Computed values

CrAs2 (space group Cmc21), (010) surface, 11.3 Å film
functional: HISS
remark: doubtful: it includes the strain energy of another functional's geometry
surface energy: 1.03 J/m²

WC-type zirconium monotelluride, Ti_Zr defect, on 1 of 18 sublattice sites
functional: hybrid DFT (HSE06)
substitution energy: 0.89 eV

Y4La(10-11) slab (space group R-3m), 9.2-Å-thick slab
functional: hybrid DFT (HSE06)
work function: 2.99 eV

indium oxide (space group R-3)
functional: hybrid DFT (HSE06)
calculated band gap: 2.79 eV
experimental value: In2O3 (cubic, Ia-3): band gap = 2.8 eV

Ga3AlAs3Sb (space group R3m), (11-20) surface, 6.1 Å film
functional: DFT (PBEsol)
surface energy: 0.68 J/m²

Ag7Zn2Ga2 (space group Imm2)
functional: DFT (PBEsol)
bulk modulus: 107 GPa

CoIr7 (space group Fm-3m), Mn_Co defect, on 1 of 4 sublattice sites
functional: DFT (r2SCAN)
density of states within about 0.4 eV of the Fermi level: 0.895 states/eV per atom
spin polarisation near the Fermi level: 6.11 %
largest spin moment on one atom: 3.808 μB

γ-trititanium pentoxide, P_O defect (site 1 of 3), on 1 of 20 sublattice sites
functional: DFT (PBEsol)
substitution energy: 5.81 eV